DFT results

formula & space group & functional & remark & mixing energy relative to V2O5 and Nb2O5 in the Pmmn structure [meV/atom] \\
\hline
NbV3O10 & Pm, no. 6 & DFT-PBEsol & doubtful: it includes the strain energy of another functional's geometry & 16.66 \\